First-principles data

## Cu8Zn15Te6 [P-4m2]
LDA results
average volume per atom: 18.0 Å3/atom

## K1 La1 Se2 [R-3m, #166]
r²SCAN+rVV10 results
average volume per atom: 31.8 Å3/atom

## Fe1 Li1 O6 Ti2 [R3, #146]
r²SCAN+U results
average volume per atom: 10.1 Å3/atom

## ZnSiSbAs [Cc]
r²SCAN+rVV10 results
average volume per atom: 24.0 Å3/atom

## Au1 Bi1 La1 [P6₃/mmc, #194]
r²SCAN+rVV10 results
average volume per atom: 28.1 Å3/atom

## Li1 Pt2 Zr1 [Fm-3m, #225]
r2SCAN results
average volume per atom: 16.3 Å3/atom

## Cl7 Cs3 Ge2 [I4/mmm, #139]
r²SCAN+rVV10 results
average volume per atom: 31.2 Å3/atom

## Br1 In1 Se1 [P2₁/m, #11]
r²SCAN+rVV10 results
average volume per atom: 28.3 Å3/atom

## Ga1 Sb1 Te1 Zn1 [R3m, #160]
r²SCAN+rVV10 results
average volume per atom: 28.8 Å3/atom

## Y3Ni3Ga [Cmcm]
r²SCAN+rVV10 results
average volume per atom: 18.7 Å3/atom

## Cl2 Se3 Si2 [Imm2, #44]
r²SCAN+D4 results
average volume per atom: 26.9 Å3/atom

## In3AsSe3 [R3m]
HSE06+D3 results
average volume per atom: 26.6 Å3/atom